DFT results

PtCoSi4 [R-3m, no. 166], in the unit cell of CoNiSi4 by DFT (PBE) -> electronic DOS in a window of about ±0.4 eV centered on the Fermi energy 0.174 states/eV per atom